Simulation summary

Crystal  Case  Functional  B-Cl distance (bond that the reaction breaks) [Å]  B-Cl Mayer bond order (bond that the reaction breaks)  Si-N distance (bond that the reaction breaks) [Å]  Si-N Mayer bond order (bond that the reaction breaks)  B-N distance (bond that the reaction forms) [Å]  B-N Mayer bond order (bond that the reaction forms)
reactant complex of the gas-phase ligand exchange BCl3 + Si(CH3)3(N(CH3)2) → BCl2N(CH3)2 + SiCl(CH3)3  spin multiplicity 1  ωB97X-D3(BJ)  1.84  1.10  1.88  0.75  1.63  0.81